low-cristobalite SiO2(101) (single-silanol coverage: 4.9 nm⁻²), band of the rock of CH3 bonded to O (4 modes per cell) at the reacting site after the step O-H* + Si(nPr)(OMe)3 → O-Si(nPr)(OMe)2* + MeOH, cell area 1.6 nm² by r2SCAN+rVV10 (remark: not checked against measurements; the product may have lower forms) → IR intensity per cell with the field normal to the surface 4.0 km/mol
substitutional F on the O site in amorphous Ga-Zn-O (Ga:Zn = 1:1), O site, d(Ga–O) = 1.88, 1.88, 1.97 Å in the defect-free cell by DFT-r2SCAN (remark: a learned potential made the glass; not checked against measurements; one site in one model) → (+1/-1) defect level below the bottom of the conduction band -0.33 eV
monoclinic InGaZnO4 (IGZO) in P2/m, Al-for-Zn substitution (Al_Zn), Ga and Zn ordered in rows, charge +1, Cs symmetry, local vibrational mode: the highest of 2 by HSE06 at r2SCAN's lattice (remark: its lab check passed, but had no case like this; may lie within the host's longitudinal optical band) → mode frequency (harmonic) 732 cm^-1
polar orthorhombic (Pca21) Hf0.25Zr0.75O2 with Ge on 6.25% of the cation sites, mechanically free, single Zr23Hf7Ge2O64 SQS, monodomain, long axis as 1, polarization as 3, sign of P taken from the fluorite reference by DFT-PBEsol (remark: not checked against measurements) → C44 76 GPa, C55 64 GPa, C66 102 GPa
bare TiN(100), etch step *NH2 + *NH → *N + NH3(g) (NH3 forming from NH2 and a neighbouring NH; once the site has reacted with 3 HCl), 1.16 nm² cell by r2SCAN+rVV10 (remark: not checked against measurements; its electronic state is in doubt; the initial surface has a lower form; the initial surface may have a lower form) → energy of reaction to the adsorbed products, desorption energy not included -1.57 eV
the reaction HF* → F* + H* on Mo(110) precovered with 7.1 F per nm², 1.12 nm² cell by harmonic transition-state theory on optB88-vdW//rev-vdW-DF2 (remark: the same calculation in rev-vdW-DF2 missed its lab check on clean surfaces' barriers; the layer rearranges into a higher form than its reference, and a lower one may exist; an adsorbed state may be short-lived) → 200 °C forward rate constant, log10(k/s⁻¹) 8.9, 300 °C forward rate constant, log10(k/s⁻¹) 9.7, 400 °C forward rate constant, log10(k/s⁻¹) 10.3
amorphous indium gallium zinc oxide with an atomic ratio of In:Ga:Zn = 1:2:1, In atom (neighbours O at 2.07, 2.09, 2.14, 2.18 and 2.28 Å; nearest metal Ga at 2.88 Å; 2.44 Å from the defect) at interstitial H (charge +1; as a hydroxyl; nearest metals Zn at 2.4 Å, Ga at 2.4 Å, In at 2.4 Å, Ga at 2.8 Å and In at 2.8 Å) by LAK ΔSCF on r2SCAN geometries (remark: not checked against measurements; a learned potential made the glass; without the cell's charged background, about 0.2 eV higher per unit of positive charge) → ΔBE(In 3d) relative to the In mean in the defect-free film 0.44 eV
gaseous B(OH), name: hydroxoboron by B2GP-PLYP-D3(BJ)//ωB97X-D3(BJ) (remark: not checked against measurements) → VIE 9.77 eV, adiabatic ionization energy (AIE) 9.53 eV
O-site N dopant in amorphous InGaZnO (In/Ga/Zn = 2/1/3), oxygen position formerly bound to one gallium (1.78 Å) and two zinc atoms (1.88, 1.97 Å) by HISS (remark: a learned potential made the glass; not checked against measurements, and a related check on crystals missed; one site in one model) → V_O filling energy per ½N2 (charge 0 vacant, -1 occupied, ε_F at the CBM, negative if energy is released) 0.39 eV, V_O filling energy per ½N2 (charge +2 vacant, -1 occupied, ε_F at the CBM, negative if energy is released) -0.69 eV
monoclinic zirconia, Cr-for-Zr substitution (Cr_Zr), spin state with total moment 3 μB for defect charge -1 and 4 μB for defect charge -2 by DD-r2SCAN (remark: such values missed their lab check) → vertical absorption energy for exciting an electron from the defect at charge -2 to the conduction band 3.36 eV
pristine anatase TiO2(101), ordered monolayer of the amine C18H39N (R-NH2 → RNH2*, R = octadecyl), 5.17 molecules/nm², 2 per cell by BEEF-vdW on rev-vdW-DF2 geometries (remark: not checked against measurements) → per-molecule reaction energy ΔE_r (from the uncoated surface and gaseous reactant, ΔE_r < 0 favorable) -1.91 eV
oxygen impurity at the CSL Σ5 (310)[001] symmetric tilt boundary in fcc iridium, area per solute atom of 0.94 nm² by DFT-PBEsol (remark: only its sign in r2SCAN was checked against measurements) → Rice-Wang strengthening energy per solute atom (positive = strengthening, negative = embrittling), solute left at its as-cleaved site -1.87 eV